Simulation summary

At the MACE-MPA-0 (machine-learned potential) level, AuGaGeTeSe3 (P1) shows a shear modulus (Hill average) of 14.49 GPa, a Young's modulus (Hill average) of 37.34 GPa, a highest zone-centre vibration of the computed cell of 228.4 cm⁻¹ and an energy of mixing from AuGaGeSe4 and AuGaGeTe4 in the I-4 structure of 3.405 meV/atom.
According to Stillinger-Weber (force field), Cd3HgSe3S (Pm) has a shear modulus (Hill average) of 29.84 GPa, a Young's modulus (Hill average) of 75.78 GPa, a highest zone-centre vibration of the computed cell of 353.3 cm⁻¹ and an energy of mixing from Cd3HgSe4 and Cd3HgS4 in the Pm structure of 6.166 meV/atom.
At the PET-OMat-S (machine-learned potential) level, Ni2BiAsP2 (P2_1) shows a shear modulus (Hill average) of 45.98 GPa, a Young's modulus (Hill average) of 120.5 GPa, a highest zone-centre vibration of the computed cell of 353.3 cm⁻¹ and an energy of mixing from NiAsP and NiBiP in the Pca21 structure of 38.25 meV/atom.
At the PET-OMat-S+D3(BJ) (machine-learned potential) level, GaAlB2N4 (Cm) shows a shear modulus (Hill average) of 162.4 GPa, a Young's modulus (Hill average) of 400.5 GPa, a Poisson's ratio (Hill average) of 0.233, a Vickers hardness (empirical estimate) of 24.53 GPa, a longitudinal speed of sound in a polycrystal of 10.34 km/s and a transverse speed of sound in a polycrystal of 6.099 km/s.
According to PET-OMAD-S (machine-learned potential), Ta6C5Si (C2/m) has a shear modulus (Hill average) of 148.5 GPa and a Young's modulus (Hill average) of 376.6 GPa.
At the LDA level, Cd4STeSe2 (Pm) shows a shear modulus (Hill average) of 16.31 GPa, a Young's modulus (Hill average) of 44.65 GPa, a highest zone-centre vibration of the computed cell of 272.4 cm⁻¹, an energy of mixing from Cd4SSe3 and Cd4STe3 in the Pmm2 structure of 7.021 meV/atom, a Poisson's ratio (Hill average) of 0.369 and a longitudinal speed of sound in a polycrystal of 3.698 km/s.
According to SevenNet-0+D3(BJ) (machine-learned potential), InGaSSe (R3m) has a shear modulus (Hill average) of 15.20 GPa, a Young's modulus (Hill average) of 39.34 GPa, an elastic constant C11 of 79.56 GPa, an elastic constant C12 of 29.23 GPa, an elastic constant C13 of 10.33 GPa and an elastic constant C33 of 45.57 GPa.
According to PET-OMat-S (machine-learned potential), ordered NiGe0.5Si0.5 (P2_1/m) has a shear modulus (Hill average) of 55.49 GPa and a Young's modulus (Hill average) of 147.7 GPa.